First-principles data

| Formula | Case | Method | Remark | Result |
|---|---|---|---|---|
| zinc blende gallium arsenide | gallium-site platinum (Pt_Ga), charge -2, spin 1/2, about Cs symmetry, nucleus: Ga with 4 As at 2.43 to 2.47 Å, 3.84 Å from the atom with the most spin, mean of 2 alike | HSE06 | - | site spin magnetisation (Voronoi-cell integration) 0.026 electrons; integrated s spin density inside the atomic PAW sphere 0.008 electrons; net p-electron spin within the atom's projector augmented-wave sphere 0.009 electrons; Nd↑ − Nd↓ in the atom's PAW sphere 0.005 electrons |
| In-Ga-Zn oxide (amorphous, 4:2:3 metal atomic ratio) | Zn atom (bonded to 4 O; 3.77 Å from the defect) at interstitial H (charge -1; as a hydroxyl; nearest metals Zn at 2.4 Å, In at 2.7 Å, In at 2.8 Å, In at 2.8 Å and Ga at 3.4 Å) | r²SCAN | not checked against measurements; a learned potential made the glass; it may ionize in a larger cell; metals trap two of the electrons, and in HSE06 such forms are almost never as stable as charge +1; includes a lasting rearrangement of the glass; without the cell's charged background, about 0.2 eV higher per unit of positive charge; with the core hole its sign may differ | initial-state Zn 1s core-level shift (CLS) from the mean Zn binding energy in the defect-free film 0.36 eV; Zn 1s BE shift (initial state only, same atom, defective minus pristine) 0.09 eV |
| Ru(101̄1) slab with a single Ir-for-Ru substitution at 0.3 Å depth | - | rev-vdW-DF2 | this method missed its lab check on pure metals | substitutional energy of Ir at the Ru site (μ_Ir and μ_Ru from the pure solids) -0.40 eV; energy of the impurity at this site relative to the same kind of site 4.4 Å deep (negative means more stable here) -0.17 eV |
| Si_2O≡Si dangling bond near the Si(001)/HfSiO₄ interface | 0.6 Å into the Si from interface 2, the lower (001) face of Si against HfSiO4, total charge 0, reaction: Si• + H2S → Si-SH + H | r²SCAN + harmonic transition-state theory | one path at one site in one model; the bonds that change differ from those named; the released atom ends up bonded, not free; only H's modes are counted; no tunnelling; not checked against measurements | KIE (kH/kD) of the reverse reaction at 125 °C 2.3; KIE (kH/kD) of the reverse reaction at 400 °C 1.8 |